Mn2As (space group P4/nmm), on the lattice of Mn2Sb
functional: HSE06
theoretical energy gap: 0.0 eV

AgCoSeS (space group No. 8)
functional: LDA+U
theoretical energy gap: 0.0 eV

BaAlSn (space group P-6m2)
functional: SCAN
theoretical energy gap: 0.0 eV

Ge₂Bi₂S₅ (space group No. 160)
functional: HSEsol
remark: doubtful: the gap is so narrow that the bands may be crossed or inverted
theoretical energy gap: 0.1 eV